DFT results

1. tetragonal NbCs2Cl4I2 (I4/mmm), (100) surface, 11.6 Å slab: optB88-vdW (remark: doubtful) vacuum work function 4.49 eV
2. Ca4Sn2N (I41/amd): TM D(E) averaged from about 0.4 eV below to about 0.4 eV above EF 0.481 states/eV per atom
3. MgTi4O8 (F-43m), (001) surface, 12.6 Å film: DFT-HSE06 calculated bandgap energy 0.00 eV
4. GaInTe2, Ni incorporated on the In sublattice in a sheet, 1 out of 9: DFT-r2SCAN (remark: doubtful: the moment doesn't fit the electron count, so bands are partly filled on this k-mesh) net spin magnetic moment per cell 1.5 μ_B, largest on-site spin moment 0.870 μ_B